Simulation summary

When an O atom (in C4H10AlO4; bonded to 2 O) of the adsorbed product of the step O-AlMe(OiPr)* + O3 → O-Al(OiPr)(CH2-OOOH)* (earlier: AlMe2(OiPr) monomer binds at O-H and loses Me as CH4) on α-cristobalite SiO2(101) with 4.9 single silanols per nm² (coverage 0.61 per nm²) is calculated with PBEsol ΔSCF on r²SCAN+rVV10 geometries (remark: not checked against measurements; the product may have lower forms; less sure, as electrons probably drifted into a level that the hole pulls down), the core-level O 1s binding-energy shift (relative to O bonded to 2 O in gaseous O3) is -6.10 eV.

We ran r²SCAN ΔSCF on an O atom (of a hydroxyl; neighbours In at 2.13 Å (which has 5 O), In at 2.16 Å (6 O); H at 0.982 Å; 0.98 Å from the defect) at interstitial H (charge -1; as a hydroxyl; nearest metals Zn at 2.3 Å, In at 2.5 Å, In at 2.6 Å, In at 3.0 Å and Ga at 3.5 Å) in amorphous InGaZnO4 of low density (5.53 g/cm³) (remark: a learned potential made the glass; metals trap two of the electrons, and in HSE06 such forms are almost never as stable as charge +1; includes a lasting rearrangement of the glass; without the cell's charged background, about 0.2 eV higher per unit of positive charge) and found that its O 1s core-level shift (CLS) from the mean O binding energy in the pristine film is 0.48 eV.